First-principles data

* Cl-covered Si(001)-2×1, with one Ge atom just under the site, reaction SiH4(g) + Cl* → H* + SiH3Cl(g) (exchange with a surface group; the two bonds swap partners) at a surface Si atom, 2.36 nm² cell: ωB97M-V//r2SCAN+rVV10 (remark: not checked against measurements) reactant adsorption energy (negative if bound) -0.15 eV, energy change on going from the separated reactants to the separated products -0.01 eV, pre-desorption reaction energy, from separated reactants to adsorbed products -0.08 eV